Computed values

* Zr3Hf2C2N3 (Immm): vdW-DF-C09 density of states within about 0.4 eV of the Fermi level 0.247 states/eV per atom